First-principles data

crystal	space group	case	functional	remark	result	expt.
rhombohedral InGeSbSe4	R3m	-	r²SCAN	doubtful: it includes the strain energy of another functional's geometry	E_f -0.36 eV per atom	-
orthorhombic V2WTaS8	Pmm2	+2.4% isotropic strain within the (010) plane	HSE06+D3(BJ)	-	mean density of states in a window of roughly ±0.4 eV centred on EF 0.109 states/eV per atom; spin polarization near EF -3.68 %; max. atomic spin moment ms 1.448 μB; E_strain 15.91 meV per atom; average in-plane stress (tensile positive) 5.941 GPa	-
tetragonal CdPd2Pt	P4/mmm	using the PtPd2In cell parameters	WC	-	mean density of states in a window of roughly ±0.2 eV centred on EF 0.916 states/eV per atom; average electron speed at the Fermi level 3.452 10⁵ m/s	-
monoclinic VRbI6	C2/m	-	r²SCAN	doubtful: it relaxed to a cell whose proportions differ from the given one's by over 8%	computed band gap 0.00 eV	-
monoclinic Sc3YO8	Cm	+0.8% isotropic strain within the (010) plane	GGA-PBEsol	-	E_strain 1.135 meV per atom; average in-plane stress (tensile positive) 2.087 GPa	-
YP5	P21/m	-0.8% uniaxial strain along [010]	HSE	-	frequency of the lowest Γ-point optical mode (negative values denote imaginary frequencies) 107.4 1/cm	-
rhombohedral Zn4MgSe2Te3	R3m	ε_[1-100] = -2%, uniaxial	r²SCAN	-	volume per atom 26.9 Å^3/atom	-
tetragonal CdSiN2	I-42d	-	PBEsol+D3(BJ)	-	computed band gap 1.87 eV	-
monoclinic La6N2Se3S	C2	-	r2SCAN+D4+SOC	-	computed band gap 0.00 eV	-
TiAl2Si	Cmcm	on the lattice of ZrAl2Si	SCAN	-	mean density of states in a window of roughly ±0.2 eV centred on EF 0.311 states/eV per atom	-
tetragonal Ag4Nb	I4/m	-	MACE-MPA-0 (machine-learned potential)	-	elastic stiffness constant C44 49.69 GPa; Poisson's ratio (Voigt–Reuss–Hill average) 0.357; aggregate compressional wave velocity VP 3.953 km s⁻¹; speed of sound (shear waves, polycrystal) 1.864 km s⁻¹; Debye temperature from elastic constants 238.2 K	-
tetragonal AgPd5Se	P4/mmm	-	GGA-PBEsol	-	elastic stiffness constant C44 57.49 GPa; Poisson's ratio (Voigt–Reuss–Hill average) 0.365; aggregate compressional wave velocity VP 4.594 km s⁻¹; speed of sound (shear waves, polycrystal) 2.120 km s⁻¹; Debye temperature from elastic constants 283.8 K	-
monoclinic CdMgSeS	Pc	-	PBEsol+D3(BJ)	-	computed band gap 1.49 eV	-
tetragonal CdNi6V	P4/mmm	-	r²SCAN	without LO-TO splitting	top zone-centre optical mode 293 1/cm	-
FrAu2CuTe2	C2/m	-	r²SCAN	without LO-TO splitting	top zone-centre optical mode 252 1/cm	-
PbZnSeTe	R3m	on the lattice of HgZnSeTe	HSE	-	computed band gap 1.06 eV	-
monoclinic Si4Se5SO2	C2	-	HSE	doubtful: it includes the strain energy of another functional's geometry	mixing enthalpy with respect to C2 Si2S3O and C2 Si2Se3O 2.407 meV per atom	-
monoclinic TiTaSi4	C2/m	-	r²SCAN	-	mean density of states in a window of roughly ±0.2 eV centred on EF 0.453 states/eV per atom; ħω_p (directional average) 5.473 eV; ρ × λ (directional average) 10.88 10⁻¹⁶ Ω m²	-
monoclinic Pb2SrO2F2	C2/m	-	CAM-B3LYP	-	computed direct gap Eg,dir 6.238 eV	-
cubic AgCuZr6	Pm-3	-	GGA-PBEsol	-	E_f -0.04 eV per atom	-
WCu5	Cmmm	-	r²SCAN	-	frequency of the lowest Γ-point optical mode (negative values denote imaginary frequencies) 121.6 1/cm	-
RbCuO2	Cmcm	-	HSE	-	computed direct gap Eg,dir 3.384 eV	-
delafossite AgAlO2	R-3m	-	r²SCAN	-	a 2.879 angstrom; c-axis lattice parameter 18.38 angstrom; mass density 6.299 g/cc; nearest-neighbor distance averaged over all atoms 1.965 angstrom; average bond length from Al to its 6 closest atoms 1.917 angstrom	a = 2.89, c = 18.27 Å
orthorhombic Tl3KFr2Cl6	Amm2	-	r²SCAN	-	mass density 4.800 g/cc; nearest-neighbor distance averaged over all atoms 3.089 angstrom; a 6.696 angstrom; lattice parameter b 6.696 angstrom; c-axis lattice parameter 20.23 angstrom; mean first-shell distance at the K site 3.033 angstrom	-